Calculated properties

## amorphous InGaZnO4, Zn atom (bonded to 4 O at 1.94 to 2.08 Å), defect-free, quenched sample 3
HSE06 on r2SCAN geometries results
remark: such values missed their lab check; a learned potential made the glass
quadrupole coupling C_Q of ⁶⁷Zn: 15.1 MHz